NbLuSr2O6 (Fm-3m)
functional: HSE06
calculated minimum direct band gap: 4.55 eV

Se3S5Br4 (Cm)
functional: r²SCAN+D4
calculated minimum direct band gap: 2.25 eV

BiZn2BaP (Pnma)
functional: HSE06
calculated minimum direct band gap: 0.14 eV

AlBO3 (aluminium orthoborate) (Pbca)
functional: r²SCAN0
calculated minimum direct band gap: 10.03 eV
density: 3.76 g/cm³
E_hull (compound itself excluded from the hull): 38 meV/atom

ZnCuLaP2 (P3m1)
functional: HSE06
calculated minimum direct band gap: 1.32 eV

SnRb2O2 (P2_12_12_1)
functional: HSE06
calculated minimum direct band gap: 3.08 eV

Li2CoF4 (P1)
functional: r2SCAN
calculated minimum direct band gap: 1.46 eV

pyrite-type MgSe2 (Pa-3)
functional: HSEsol
calculated minimum direct band gap: 2.83 eV
density: 4.60 g/cm³
E_hull (compound itself excluded from the hull): -33 meV/atom

CoMgIO6 (P312)
functional: HSE06
calculated minimum direct band gap: 4.37 eV

ZrOCl2 (P6_3/mmc)
functional: HSE06
calculated minimum direct band gap: 3.83 eV

BeSe (beryllium selenide) (P4/nmm)
functional: rev-vdW-DF2
calculated minimum direct band gap: 2.61 eV
experimental value: BeSe (zincblende, F-43m): smallest direct gap = 5.5 eV (direct gap at zone centre)

CsClO4 (caesium perchlorate) (P-3m1)
functional: HSE06
calculated minimum direct band gap: 7.43 eV

CsXeF6B (P3m1)
functional: r²SCANh
calculated minimum direct band gap: 5.35 eV
density: 2.34 g/cm³
E_hull (compound itself excluded from the hull): 73 meV/atom

CH9P2O2N (P1)
functional: r²SCAN+rVV10
calculated minimum direct band gap: 4.72 eV

CsI (caesium iodide) (P6_3/mmc)
functional: PBE
calculated minimum direct band gap: 3.72 eV
experimental value: CsI (B2 (CsCl-type), Pm-3m): band gap = 6.3 eV

SnPbSeS (Pmc2_1)
functional: HSE06
calculated minimum direct band gap: 1.44 eV

K3RbO2 (P-4m2)
functional: HSE06
calculated minimum direct band gap: 3.00 eV

CsBS2 (Immm)
functional: HSE06
calculated minimum direct band gap: 3.77 eV

GaRbH2 (I4_1/amd)
functional: HSE06
calculated minimum direct band gap: 0.93 eV

CsInP2O7 (cesium indium diphosphate) (P312)
functional: r2SCAN
calculated minimum direct band gap: 4.58 eV

InNa5S4 (P2_1)
functional: HSE06
calculated minimum direct band gap: 3.01 eV

Rb2SiS3 (C2/m)
functional: PBE
calculated minimum direct band gap: 2.87 eV

ReCl4 (Fdd2)
functional: HSE06
calculated minimum direct band gap: 2.26 eV

GaCoCa2O5 (P1)
functional: r²SCAN+U
calculated minimum direct band gap: 0.80 eV

TiLu2SrO6 (P2_1)
functional: HSE06
calculated minimum direct band gap: 4.91 eV

LiMn(O2)(PO4) (P42/m)
functional: HSE06
calculated minimum direct band gap: 2.55 eV
density: 3.36 g/cm³

SnHfSe2S (Pnma)
functional: HSE06+D3
calculated minimum direct band gap: 1.10 eV
density: 6.72 g/cm³
E_hull (compound itself excluded from the hull): 1 meV/atom

Cs2ThO3 (caesium thorate) (C2/m)
functional: HSE06
calculated minimum direct band gap: 4.42 eV

Be6Li2K3F17 (R3)
functional: HSE06
calculated minimum direct band gap: 8.29 eV

Rb3BiSe3 (P213)
functional: r²SCAN+rVV10
calculated minimum direct band gap: 2.40 eV

NbSe2Cl2 (P-1)
functional: HSE06
calculated minimum direct band gap: 1.92 eV

CuY2LiTe4 (P3m1)
functional: HSE06
calculated minimum direct band gap: 2.32 eV